DFT results

Compound; System; Functional; Remark; Transition-state energy relative to the gas-phase reactant [eV]
formation of CH3NH* and H* from adsorbed CH3NH2 on (010)-oriented ScSi with Sc/Si surface termination (Miller indices for c < a < b); -; rev-vdW-DF2; this method missed its lab check; -0.18
SiHF3* ⟶ SiHF2* + F* dissociation on the mixed Ru/Si-terminated (110) facet of RuSi (CsCl type); -; RPBE//rev-vdW-DF2; "the barrier may be too low, as DFT didn't follow the whole path; it probably has a faster way to split; DFT didn't follow the whole path"; 1.46
reaction Al(acac)(CH3)2* → Al(acac)(CH3)* + CH3* on Al/Ir-terminated IrAl(110); acac: acetylacetonate; r2SCAN+rVV10//rev-vdW-DF2; the same calculation in rev-vdW-DF2 missed its lab check; -2.13
reaction Ru(EtCp)(dmpd)* → Ru(cyclo[C(CHCH3)CHCHCHCH])(dmpd)* + H* on Ru(0001); dmpd: 2,4-dimethylpentadienyl; r2SCAN+rVV10//rev-vdW-DF2; the same calculation in rev-vdW-DF2 missed its lab check; -1.60